First-principles data

Calculations on Sb_4 cluster on the clean TiC(100) surface (most stable structure located, not reacted with the substrate) with DFT-PBEsol (remark: the same calculation in r2SCAN+rVV10 missed its lab check) yield a binding energy per atom against isolated adatoms (positive if bound) of 0.57 eV, an energy to detach one atom as an isolated adatom of 0.77 eV, a binding energy per atom against free atoms (positive if bound) of 3.60 eV and an energy to split into adsorbed clusters of 2 and 2 atoms of 0.22 eV.